Calculated properties

According to harmonic transition-state theory on RPBE//rev-vdW-DF2, C5H6(a) → C5H5(a) + H(a) on NiAl(110) (Al/Ni-terminated) has a log10 k_b (s⁻¹ per site, unit coverages) at 300 °C of 9.3 and a log10 of the reaction probability per gas-surface collision at 300 °C of -11.1.
According to harmonic transition-state theory on RPBE//rev-vdW-DF2, breakdown of CHC(C)O* into CCO* and CH* on an Rh(211) surface carrying a preadsorbed O layer of 16.9 atoms per nm² (surface cell area 1.07 nm²) (remark: the surface itself rearranges; an adsorbed state may be short-lived; the layer rearranges into a lower form than its reference; the layer has a lower arrangement that the search missed; the layer rearranges into a higher form than its reference, and a lower one may exist; may include a further rebuilding of the surface; the layer is metastable) has a log10 k_b (s⁻¹ per site, unit coverages) at 300 °C of -1.8.
At the harmonic transition-state theory on RPBE//rev-vdW-DF2 level, the elementary step AlH(CH3)* → AlH* + CH3* on IrAl(110) with mixed Al/Ir termination (remark: the barrier may be far too high, as the path may not begin at the reactant's lowest pose; an earlier saddle may be higher) shows a log10 k_b (s⁻¹ per site, unit coverages) at 300 °C of 6.0.
At the harmonic transition-state theory on optB88-vdW//rev-vdW-DF2 level, CCCHCC(a) → CHCC(a) + C2(a), θ-CuAl2(001), Al termination (remark: the same calculation in rev-vdW-DF2 missed its lab check on barriers; the surface itself rearranges) shows a log10 k_b (s⁻¹ per site, unit coverages) at 300 °C of 5.8.
At the harmonic transition-state theory on RPBE//rev-vdW-DF2 level, the loss of one H atom from adsorbed HCOOH to the Cu(111) surface, leaving COOH* and H* shows a log10 k_b (s⁻¹ per site, unit coverages) at 300 °C of 6.5 and a log10 of the reaction probability per gas-surface collision at 300 °C of -15.5.
According to harmonic transition-state theory on optB88-vdW//rev-vdW-DF2, I2* → 2 I* on Al/Sc-terminated Al3Sc(111) (remark: the same calculation in rev-vdW-DF2 missed its lab check on barriers; no saddle, as the path falls straight to the products; a reactant or product has no intact minimum) has a log10 k_b (s⁻¹ per site, unit coverages) at 300 °C of -6.5.
According to harmonic transition-state theory on optB88-vdW//rev-vdW-DF2, the reaction IrF2* + H* → IrF* + HF* on Ir(211) precovered with 3.7 N per nm² (surface cell area 1.09 nm²) (remark: the same calculation in rev-vdW-DF2 missed its lab check on clean surfaces' barriers) has a log10 k_b (s⁻¹ per site, unit coverages) at 300 °C of 7.7.
At the harmonic transition-state theory on RPBE//rev-vdW-DF2 level, the reaction SiH2Cl2* → SiHCl2* + H* on Si-terminated C49-TiSi2(021) (axes a < c < b) (remark: no saddle was found on the path) shows a log10 k_b (s⁻¹ per site, unit coverages) at 300 °C of 6.1 and a log10 of the reaction probability per gas-surface collision at 300 °C of -6.8.